Compound & Case & Method & Remark & Electron affinity [eV] \\
\hline
W$_2$MoS$_5$Se & two-dimensional (2D) nanosheet, uniaxially strained by +1% along a shortest lattice vector, transverse dimensions unchanged & HSE06@PBE & doubtful & 3.7 \\
SbScSe$_2$Te & two-dimensional (2D) nanosheet & HSE06 hybrid DFT & doubtful & 3.9 \\
W$_2$Mo$_2$S$_5$Se$_3$ & two-dimensional (2D) nanosheet, +3.6% in-plane uniaxial strain perpendicular to the shortest lattice vector & optB88-vdW & doubtful & 4.0 \\
Hf4TiSnS12 & sheet & HSEsol & - & 5.6 \\
zinc sulfide (ZnS) & two-dimensional (2D) nanosheet & HSE06 hybrid DFT & - & 2.9 \\
SnBiInTe4 & sheet & DFT-LDA & doubtful & 4.7 \\
GaGe$_2$SbS$_5$ & two-dimensional (2D) nanosheet & DFT (PBE) & doubtful & 5.0 \\
molybdenum disulfide (MoS$_2$) & two-dimensional (2D) nanosheet & HSE06@PBE & - & 3.7 \\